We ran r²SCAN+rVV10 on a free-standing (100) film of 8 cation layers cut from rock salt (Fm-3m) AlN (bare) (remark: not checked against measurements) and found that its mean cation–N bond length for 5-coordinate N at the surface is 2.02 angstrom and its average q_Bader of surface N bound to 5 cations is -2.43 e.